First-principles data

amorphous InGaZnO4 quenched at 270 K/ps, O atom (bonded to 2 Ga and 1 Zn; 2.70 Å from the defect) at an O vacancy holding one H (charge +1; as H on metal; the missing O was bonded to 1 In, 1 Ga and 2 Zn; nearest metals Ga at 1.9 Å, In at 2.2 Å, Zn at 2.3 Å, Zn at 2.5 Å and Zn at 3.6 Å) by LAK on r2SCAN geometries (remark: such values missed their lab check; a learned potential made the glass; includes a lasting rearrangement of the glass) -> quadrupole coupling C_Q of ¹⁷O 4.67 MHz